DFT results

With DD-PBE0 on HSE06 geometries, we obtain for a germanium–vacancy defect pair (Ge_Ga–v_Ga) in wurtzite GaN in P63mc (charge 0, spin 1, about C1 symmetry, nucleus: Ga with 4 N at 1.92 to 1.95 Å, 1.92 Å from the atom with the most spin, the higher in isotropic coupling's size of 2 such) a CQ(⁶⁹Ga) of 10.7 MHz and a site spin magnetisation (Voronoi-cell integration) of -0.003 electrons.